{"compound": "CaLuAgTe3", "space_group": "R3m", "method": "r2SCAN", "mean atomic volume [Å3/atom]": 31}
{"compound": "ferroelectric sodium nitrite", "method": "PBE", "bulk elastic modulus [GPa]": 24, "experiment": "bulk modulus = 21.9 GPa (single crystal, diamond-anvil single-crystal XRD)"}
{"compound": "Sr4LiB3N6", "space_group": "Im-3m, #229", "method": "G₀W₀@r2SCAN, before the exciton", "computed G0W0 band gap without excitonic effects [eV]": 3.95}
{"compound": "GdI2Cl", "space_group": "C2/m", "method": "r2SCAN+rVV10", "mean atomic volume [Å3/atom]": 41}
{"compound": "CrFe2Na3O6", "space_group": "C2/m, #12", "method": "r2SCAN+U", "remark": "the magnetic order is undecided", "site magnetic moment (max.) [Bohr magnetons]": 4.01, "net magnetization [T]": 0.00, "energy advantage of parallel spin alignment over the best alternative arrangement [meV per magnetic atom]": -25}
{"compound": "ZnCdPd6", "space_group": "P4/mmm, #123", "method": "r2SCAN", "ΔHf [eV atom⁻¹]": -0.3}
{"compound": "Cd3LiCsO4", "space_group": "P2_1/m, #11", "method": "r2SCAN", "mean atomic volume [Å3/atom]": 16}
{"compound": "MgMn6Ga2Ge4", "space_group": "P6/mmm", "method": "r2SCAN", "mean atomic volume [Å3/atom]": 15}
{"compound": "AlCrSbO6", "space_group": "P42nm", "method": "r2SCAN+U", "ΔHf [eV atom⁻¹]": -2.3}
{"compound": "MgBaSiS4", "space_group": "P-42m, #111", "method": "r2SCAN+rVV10", "mass density [g/cm3]": 2.95, "E_hull (compound itself excluded from the hull) [meV/atom]": 38, "cohesive energy per atom [eV atom⁻¹]": 4.61}
{"compound": "BeLiRbF4", "space_group": "P31c, #159", "method": "r2SCAN", "computed direct band gap [eV]": 7.77}
{"compound": "TiAg2Cs2Te4", "space_group": "P4_2/mcm, #132", "system": "no spin", "method": "PBE", "mean atomic volume [Å3/atom]": 37}
{"compound": "Pd4Sc5Si6", "space_group": "Immm, #71", "method": "PBE", "total magnetic moment per atom [Bohr magnetons per atom]": 0.0}
{"compound": "Mn3F10", "space_group": "P-1, #2", "method": "r2SCAN+U", "site magnetic moment (max.) [Bohr magnetons]": 3.98, "net magnetization [T]": 0.74, "energy advantage of parallel spin alignment over the best alternative arrangement [meV per magnetic atom]": 4}
{"compound": "Th2N2S", "space_group": "P-3m1, #164", "method": "r2SCAN", "mass density [g/cm3]": 8.95, "E_hull (compound itself excluded from the hull) [meV/atom]": -292, "experiment": "density = 9.04 g/cm³ (Ce2O2S type, X-ray density, X-ray diffraction)"}
{"compound": "TcCa2As2", "space_group": "Ibam, #72", "method": "r2SCAN", "mean atomic volume [Å3/atom]": 24}